Q: What does PBEsol ΔSCF on r2SCAN+rVV10 geometries give for a Cl atom (bonded to Si and Co of the surface) of reacted ZrCl4 (split into Cl3Zr (on Co and Si) and Cl (on Co and Si)) on bare CoSi2(111), ending in a Si-Co-Si trilayer (coverage 0.91 per nm²) (remark: its lab check passed, but had no case like this; other products may be lower)?
A: The Cl 2p3/2 core-level binding energy (CLBE, Fermi-level reference, aligned to one measured peak) is 198.91 eV.

Task: estimate the PW6B95-D3(BJ)//ωB97X-D3(BJ) result for the protolytic ligand substitution of TaCl₅(g) with HN(CH₃)₂(g) that produces Ta(N(CH₃)₂)Cl₄(g) and releases HCl(g) (remark: the same calculation in ωB97M-V missed its lab check on activation energies).
Answer: ΔH‡(298 K) relative to separated reactants on the singlet surface 35.0 kJ/mol